Compound, Case, Theory, Remark, Result
clean Mo(110), "band of the bend of CH bonded to two C and N (mixed with the rock of CH3 bonded to C; C-C stretch of CH3 bonded to C; the lower in wavenumber of 2 such; 2 modes per cell) at the reacting site after the step SiH3(NiPr2) → SiH3* + NiPr2*, lateral cell size 1.1 nm²", r2SCAN+rVV10, not checked against measurements; the product may have lower forms, IR band intensity per simulation cell (electric field along the surface normal) 0.1 km/mol
the aqueous equilibrium [Ce(H2O)9]⁴⁺ + NO3⁻ ⇌ [Ce(NO3)(H2O)8]³⁺ + H2O, "ligand, in any protonation state: nitrate", PBE0-D3(BJ)/SMD//B3LYP-D4 with 12 explicit outer waters, the same calculation in ωB97M-V/SMD missed its lab check; the method's mean absolute error on like measurements is 3.3 log units, log₁₀ K_bind (25 °C) 1.0